Simulation summary

With DFT-PBEsol, we obtain for the lanthanum scandium phosphide LaScP₂ (No. 166) a formation energy of -1.50 eV atom⁻¹.
Calculations on the niobium iron arsenide NbFeAs (No. 189) with DFT (LDA) (remark: not the ground state) yield a formation energy of -0.55 eV atom⁻¹.